Computed values

With r2SCAN-L, we obtain for a tellurium substitutional on phosphorus (Te_P) (6-fold site) in Mo2P3 [P-6m2] (substitution level 1/21) (remark: doubtful: it includes the strain energy of another functional's geometry) a substitutional energy of 3.13 eV.
With HSE06, we obtain for an aluminum substitutional on indium (Al_In) in wurtzite indium(III) arsenide [P6_3mc] (substitution level 1/18) (remark: doubtful: it includes the strain energy of another functional's geometry) a substitutional energy of -0.44 eV.
Calculations on a tantalum substitutional on niobium (Ta_Nb) in NbCo4Ni [F-43m] (substitution level 1/4) with PBEsol yield a substitutional energy of -0.18 eV.
With r2SCAN, we obtain for a cobalt substitutional on platinum (Co_Pt) in Ti2Pt [I4/mmm] (substitution level 1/9) a substitutional energy of 1.78 eV.
Calculations on a ruthenium substitutional on rhodium (Ru_Rh) in CaRhGe2 [C2/m] (substitution level 1/8) with r2SCAN yield a substitutional energy of 0.97 eV.
Calculations on an iridium substitutional on cobalt (Ir_Co) (next to 4 Al and 4 Co) in Co3Al [Fm-3m] (substitution level 1/24) with PBEsol yield a substitutional energy of -0.14 eV.
With PET-OMAD-S (machine-learned potential), we obtain for Zn substituting for Ga in Rh7Ga [Fm-3m] (1 in 4) a substitutional energy of 0.72 eV.
With MACE-MPA-0 (machine-learned potential), we obtain for Sr substituting for Eu in EuPt4In [F-43m] (1 in 4) a substitutional energy of 0.48 eV.